Computed values

compound, case, theory, remark, log10 of the forward rate constant in s⁻¹ (200 °C), log10 of the forward rate constant in s⁻¹ (300 °C), log10 of the forward rate constant in s⁻¹ (400 °C), "log10 of the backward rate constant in s⁻¹ (300 °C, per site at unit coverages)"
reaction Al(N(CH3)2)(Me-amd)* → Al(Me-amd)* + N(CH3)2* on Al-terminated RuAl(100), "Me-amd: N,N'-dimethylacetamidinate", harmonic transition-state theory on optB88-vdW//rev-vdW-DF2, the same calculation in rev-vdW-DF2 missed its lab check on barriers, 3.9, 5.7, 6.9, 8.1